DFT results

r²SCAN predicts that Sr3AlSn2 (No. 62) has a formation energy of -0.63 eV/atom.

r²SCAN gives Zr5Rh4Cu (No. 123) a formation energy of -0.67 eV/atom.

r²SCAN gives UOTe (P4/nmm) a formation energy of -2.41 eV/atom.

r²SCAN gives Pd12CuB4 (No. 204) a formation energy of -0.19 eV/atom.

r²SCAN predicts that BaLaPt2 (No. 123) has a formation energy of -1.03 eV/atom.

r²SCAN predicts that V4C3S (No. 194) has a formation energy of -0.67 eV/atom.

r²SCAN predicts that CaSF (No. 139) has a formation energy of -2.89 eV/atom.

r²SCAN predicts that Y3ZrIr4 (No. 123) has a formation energy of -0.88 eV/atom.

r²SCAN predicts that CaSc2In9 (No. 123) has a formation energy of -0.40 eV/atom.

r²SCAN+U+rVV10 predicts that CsCoAsCl6 (C2) has a formation energy of -1.19 eV/atom.

r²SCAN predicts that Ba2ZnAl4Si3 (No. 115) has a formation energy of -0.28 eV/atom.

r²SCAN+rVV10 gives Te2Se (No. 58) a formation energy of 0.09 eV/atom.

r²SCAN gives SrMg3In2 (C2/m) a formation energy of -0.30 eV/atom.

r²SCAN gives Pb5Ge3O11 (No. 174) a formation energy of -1.56 eV/atom.

r²SCAN predicts that SrPt2Sb2 (No. 11) has a formation energy of -0.86 eV/atom.

r²SCAN gives Li3MnCr2S6 (No. 12) a formation energy of -1.23 eV/atom.

r²SCAN gives Sc4Ag2ZnIn (No. 166) a formation energy of -0.37 eV/atom.

r²SCAN gives Zr4AuSnC2 (No. 187) a formation energy of -0.82 eV/atom.

r²SCAN predicts that elpasolite Cs2NaLaF6 has a formation energy of -3.54 eV/atom.

r²SCAN gives Sc2Pt12Ge7 (No. 174) a formation energy of -0.61 eV/atom.

r²SCAN predicts that ordered Hf0.5Ti0.5W2 (No. 216) has a formation energy of -0.06 eV/atom.

r²SCAN+rVV10 predicts that C2H12N2O7P2 (P-1) has a formation energy of -1.08 eV/atom.

r²SCAN predicts that MgZn6Ga6 (No. 71) has a formation energy of 0.06 eV/atom.

r²SCAN predicts that Rb2OsF6 (No. 164) has a formation energy of -2.53 eV/atom.